DFT results

[GGA-PBE] HfZrO4 (P-4m2), Sb substituting for Zr, 1 in 4: a-axis lattice constant = 3.617 Å, lattice parameter c = 5.286 Å, average nearest-neighbor distance at the 4-coordinate dopant site = 2.103 Å, atomic volume change ΔΩ/Ω_0 = 1.244 %
[r2SCAN+D3(BJ)] hexagonal Ga2SeS (P63mc, hexagonal): calculated bandgap = 1.67 eV